Within LC-ωPBE-D3(BJ)/SMD//B3LYP-D4, the In-O bond-breaking step in wet etching of In2O3 (modeled by the In(OH)F(H2O)-OIn(OH)2(H2O) cluster) by liquid water (3 further explicit waters, in pure water, hydrolysis) (remark: this method missed its lab check; includes the metal's uptake of water; the metal may hold too few waters; forms with a further bridge, which can be much lower, were left out) is found to have a Gibbs energy of the reactant complex relative to the separated reactants (25 °C) of -56.0 kJ/mol, a Gibbs energy of the transition state relative to the separated reactants (In-O breaks, 25 °C) of -22.1 kJ/mol and a Gibbs energy of the product complex relative to the separated reactants (25 °C) of -28.8 kJ/mol.

Within r²SCAN+rVV10, double-layer WSSe with AbA BcB stacking order and S-terminated outer surfaces (planes S, W, Se, Se, W, S) (at -2% biaxial strain, sites lettered from the bottom, anions in capitals) (remark: not checked against measurements) is found to have an electron transfer from the lower layer to the upper of 0.80 ×10¹² cm⁻².

wurtzite AlN with Be on 16.7% of the cation sites and Si on 16.7% of the cation sites (stress-free, one quasi-random Al32Be8Si8N48 cell, lowest unconstrained path found for polarization reversal in 48 formula units) was studied in DFT (LDA) (remark: not checked against measurements), where its switching barrier equals 81.9 meV per formula unit.

Within DD-PBE0 on HSE06 geometries, Ti substituting for Al adjacent to C substituting for N (Ti_Al–C_N) in aluminum nitride (AlN) (charge +1, spin 1/2, about C3v symmetry, nucleus: C with 1 Ti at 1.97 Å and 3 Al at 1.98 Å, part of the defect and with the most spin) is found to have an isotropic ¹³C hyperfine coupling a of 34.7 MHz, an axial ¹³C hyperfine coupling b (A∥ = a + 2b) of 56.7 MHz and a net spin on the atom (in its Voronoi cell) of 0.607 electrons.

Within RPBE//rev-vdW-DF2, the elementary step CHNH* + * → HCN* + H* on Pt(111) is found to have an activation barrier from the adsorbed reactant of 1.40 eV.

Within PBEsol ΔSCF on r²SCAN geometries, O substituting for P adjacent to C substituting for P (O_P–C_P) in indium phosphide (InP) (charge 0, atom: In with 1 C at 2.18 Å and 2 P at 2.55 to 2.56 Å, 2.2 Å from the defect) (remark: such values missed their lab check, which had only other elements; one k-point can split like atoms by about 0.3 eV) is found to have a core-level In 3d binding-energy shift (relative to the perfect crystal) of 0.24 eV.

Within r²SCAN+rVV10, wz-AlN:Be,Ti with 8.33% Be and 8.33% Ti as percentages of all cation sites (stress-free, one quasi-random Al40Be4Ti4N48 cell, lowest unconstrained path found for polarization reversal in 48 formula units) is found to have a volume per cation site (at the transition state) of 21.00 Å³, a c/a ratio (at the transition state) of 1.605 and a theoretical band gap (at the transition state) of 2.25 eV.

Within r²SCAN with half a core hole, an O atom (neighbours Zn at 1.99 Å (which has 3 O), Ga at 1.99 Å (5 O), Ga at 2.05 Å (5 O), In at 2.20 Å (6 O); 2.74 Å from the defect) at an O vacancy (charge 0; the missing O was bonded to 1 Ga and 2 Zn; nearest metals Ga at 1.5 Å, Zn at 1.7 Å, Zn at 1.9 Å, Ga at 2.7 Å and Ga at 2.7 Å) in a-InGaZnO4 (cooling rate 270 K/ps) (1 eV broadening, energy scale calibrated to ZnO's measured peak) (remark: such values missed their lab check; a learned potential made the glass; includes a lasting rearrangement of the glass) is found to have an onset of the O K-edge absorption (where the cross-section reaches 0.25 Mb) of 532.59 eV, a centroid of the O K-edge absorption (over 528 to 548 eV) of 538.52 eV, a peak energy of the O K-edge absorption (1st of 3 peaks) of 535.4 eV, a peak energy of the O K-edge absorption (2nd of 3 peaks) of 538.7 eV and a peak energy of the O K-edge absorption (3rd of 3 peaks) of 541.9 eV.

Within HSE06 ΔSCF on r²SCAN+rVV10 geometries, a C atom (bonded to 3 H and N; C-N 1.49 Å; one of 6 alike) of intact adsorbed Ti(NMe2)4 on bare (0001)-oriented β-Si3N4 surface (coverage 0.67 per nm²) (remark: its lab check passed, but had no case like this; the surface is metastable, as it has a lower form; at best metastable, as a reacted form is lower) is found to have a core-level C 1s binding energy (from the vacuum level of the adsorbate-free surface, calibrated to one measured line) of 291.40 eV.

the P63mc phase of GaN incorporating 1.2×10²¹ Cl atoms per cm³ in place of 2.78% of its N atoms (periodic array of neutral dopants, at the undoped r2SCAN lattice) was studied in DFT (r2SCAN) (remark: not checked against measurements), where its mean linear lattice strain if the cell were freed equals 0.936 %, its lattice strain along c if the cell were freed equals 1.138 %, its lattice strain perpendicular to c if the cell were freed equals 0.836 %, its linear lattice strain per dopant density equals 7.67 Å³ and its theoretical change in the band gap from the dopants' lattice strain alone equals -0.198 eV.

The reaction Ga* + 3 F* + 3 C2H6(g) → Ga vacancy + Ga(C2H5)3(g) + 3 HF(g) at a top Ga atom (originally bonded to 6 F) on sixfold-coordinated site on GaF3(01-12) (2.01 nm² cell) was studied in HSE06-D3(BJ)//r²SCAN+rVV10 (remark: r2SCAN+rVV10 missed its lab check on which materials etch), where its overall reaction energy per atom removed equals 7.00 eV.

Within ωB97X-D3(BJ), gaseous YH(OiPr)2 (name: hydridodiisopropoxoyttrium) is found to have a zero-point energy of 5.454 eV.

polar Pca2₁ Hf0.5Zr0.5O2 containing Ca on 6.25% of cation sites together with compensating O-site vacancies on 3.12% of O sites ((001) film at 0% biaxial strain, one quasi-random Hf15Zr15Ca2O62 cell, uniform polarization reversal through the tetragonal structure) was studied in r²SCAN+rVV10, where its volume per cation site (at the transition state) equals 33.81 Å³ and its theoretical band gap (at the transition state) equals 4.21 eV.

An In atom (bonded to 6 O; 3.64 Å from the defect) at an O vacancy holding one H (charge +1; as H on metal; the missing O was bonded to 2 In and 2 Zn; nearest metals Zn at 1.9 Å, In at 2.1 Å, In at 2.2 Å, Zn at 2.3 Å and Zn at 3.0 Å) in amorphous In-Zn-O with In:Zn = 1:1 was studied in DFT (r2SCAN) (remark: not checked against measurements; a learned potential made the glass; without the cell's charged background, about 0.2 eV higher per unit of positive charge; with the core hole its sign may differ), where its initial-state In 1s binding-energy shift (relative to its element's mean in the defect-free film) equals -0.30 eV and its initial-state In 1s binding-energy shift (relative to the same atom without the defect) equals -0.02 eV.

Within rev-vdW-DF2, Si3H8* → SiH3SiH2SiH2* + H* on NbSi2(10-12), Si-terminated, 7.8 CH3 nm⁻² precoverage (1.53 nm² cell) (remark: this method missed its lab check on clean surfaces' barriers; the surface itself rearranges; an adsorbed state may be short-lived; may include a further rebuilding of the surface; getting through the layer probably has a higher barrier; the top lies below the separated reactants or products) is found to have a reverse activation barrier from the separately adsorbed products of 0.29 eV.

Within LAK ΔSCF on r²SCAN geometries, an In atom (with a share of the trapped electrons; neighbours O at 2.08, 2.15 and 2.18 Å; nearest metal In at 2.85 Å; 2.3 Å from the defect) at an O vacancy holding one H (charge -1; as H on metal; the missing O was bonded to 1 In and 2 Ga; nearest metals Ga at 1.9 Å, Ga at 2.0 Å, In at 2.3 Å, In at 3.0 Å and Zn at 3.5 Å) in amorphous phase of In-Ga-Zn-O with 2:1:1 cation stoichiometry (remark: not checked against measurements; a learned potential made the glass; it may ionize in a larger cell; metals trap two of the electrons, and in HSE06 such forms are almost never as stable as charge +1; without the cell's charged background, about 0.2 eV higher per unit of positive charge) is found to have a core-level In 3d binding-energy shift (relative to its element's mean in the defect-free film) of -0.56 eV.